compound & space group & case & experimental value & theory & result \\
\hline
tetragonal NaLiMgSiTe4 & I-4 & - & - & r2SCAN+rVV10 & mass density 3.91 g/cc; E_compound − E_competing phases 28 meV/atom; cohesive energy (E_coh) 3.16 eV per atom \\
monoclinic CaMg2Mn2(CN2)5 & C2/m & - & - & r2SCAN+rVV10 & mass density 2.87 g/cc; E_compound − E_competing phases 16 meV/atom; cohesive energy (E_coh) 5.61 eV per atom \\
monoclinic Cs2RbCuWSeS4 & P21/m & - & - & r2SCAN+rVV10 & mass density 4.03 g/cc; E_compound − E_competing phases 36 meV/atom; cohesive energy (E_coh) 4.05 eV per atom \\
orthorhombic La3InS6 & P21212 & - & density 5.2 g/cm³ (La3InS6 type, single crystal, directly measured density) & DFT (r2SCAN) & mass density 4.93 g/cc; E_compound − E_competing phases -8 meV/atom; cohesive energy (E_coh) 5.29 eV per atom \\
orthorhombic CsInO2 & Pna21 & - & - & DFT (r2SCAN) & mass density 5.42 g/cc; E_compound − E_competing phases 9 meV/atom; cohesive energy (E_coh) 3.86 eV per atom \\
triclinic Bi4Ge5BO17F & P1 & - & - & DFT (PBEsol) & mass density 6.23 g/cc; E_compound − E_competing phases 52 meV/atom \\
triclinic PdPt3Sn4S4 & P1 & - & - & r2SCAN+rVV10 & mass density 9.29 g/cc; E_compound − E_competing phases -1 meV/atom; cohesive energy (E_coh) 4.74 eV per atom \\
tetragonal Na8HgTe4 & P4/mmm & - & - & r2SCAN+rVV10 & mass density 3.78 g/cc; E_compound − E_competing phases 27 meV/atom; cohesive energy (E_coh) 2.52 eV per atom \\
hexagonal Pd3Pt3BeTe2 & P-62m & - & - & DFT (r2SCAN) & mass density 13.02 g/cc; cohesive energy (E_coh) 4.50 eV per atom; density of states at the Fermi level 0.494 per eV per atom \\
NiAs-type MgTe & P63/mmc & - & MgTe (phase not stated): cohesive energy 2.86 eV per atom (heats of formation); MgTe (wurtzite, P63mc): density 3.85 g/cm³ & DFT (r2SCAN) & mass density 4.79 g/cc; E_compound − E_competing phases 58 meV/atom; cohesive energy (E_coh) 2.99 eV per atom \\
monoclinic TcP2O6 & C2/c & - & - & DFT (r2SCAN) & mass density 3.65 g/cc; E_compound − E_competing phases 103 meV/atom; cohesive energy (E_coh) 5.30 eV per atom \\
BeP2 & C2/c & - & BeP2 (phase not stated): density 2.49 g/cm³ & r2SCAN+rVV10 & mass density 2.50 g/cc; E_compound − E_competing phases -218 meV/atom; cohesive energy (E_coh) 4.06 eV per atom \\
rhombohedral Mg2Rh3Sb2 & R3m & - & - & r2SCAN+rVV10 & mass density 8.31 g/cc; E_compound − E_competing phases -38 meV/atom; cohesive energy (E_coh) 4.45 eV per atom; density of states at the Fermi level 0.18 per eV per atom \\
CsCo3InSn4 & P6/mmm & - & - & r2SCAN+rVV10 & mass density 6.48 g/cc; E_compound − E_competing phases 108 meV/atom; cohesive energy (E_coh) 3.65 eV per atom; density of states at the Fermi level 0.57 per eV per atom \\
rhombohedral Ni6RuAl5Si3 & R3m & - & - & DFT (r2SCAN) & mass density 6.11 g/cc; E_compound − E_competing phases 69 meV/atom; cohesive energy (E_coh) 4.97 eV per atom; density of states at the Fermi level 0.46 per eV per atom \\
rhombohedral Ru2Pt & R-3m & - & - & DFT (r2SCAN) & mass density 15.59 g/cc; E_compound − E_competing phases 26 meV/atom; cohesive energy (E_coh) 6.09 eV per atom; density of states at the Fermi level 1.15 per eV per atom \\
orthorhombic SrNdGaO4 & Aem2 & - & - & DFT (r2SCAN) & mass density 6.66 g/cc; E_compound − E_competing phases 3 meV/atom \\
orthorhombic MgSnGeO4 & Pnma & non-spin-polarized & - & r2SCAN+rVV10 & mass density 4.35 g/cc; cohesive energy (E_coh) 4.98 eV per atom \\
hexagonal Ti2TaPbC2 & P63/mmc & - & - & DFT (r2SCAN) & mass density 10.05 g/cc; E_compound − E_competing phases 18 meV/atom; cohesive energy (E_coh) 6.64 eV per atom; density of states at the Fermi level 0.53 per eV per atom \\
Ti11Mo5N15 & P4mm & - & - & DFT (r2SCAN) & mass density 6.63 g/cc; E_compound − E_competing phases 39 meV/atom; cohesive energy (E_coh) 6.37 eV per atom; density of states at the Fermi level 0.43 per eV per atom \\
trigonal Ti5Hg3B4CN & P3m1 & non-spin-polarized & - & DFT (r2SCAN) & mass density 8.63 g/cc; cohesive energy (E_coh) 5.34 eV per atom; density of states at the Fermi level 0.382 per eV per atom \\
Be2TeSe & P41212 & - & - & r2SCAN+rVV10 & mass density 4.54 g/cc; E_compound − E_competing phases 96 meV/atom; cohesive energy (E_coh) 3.85 eV per atom \\
ScOF & C2/m & - & - & r2SCAN+rVV10 & mass density 3.11 g/cc; E_compound − E_competing phases 116 meV/atom; cohesive energy (E_coh) 6.66 eV per atom \\
monoclinic copper germanate & C2/m & - & CuGeO3 (Pmma): density 5.11 g/cm³ & r2SCAN+U+rVV10 & mass density 4.99 g/cc; E_compound − E_competing phases 64 meV/atom \\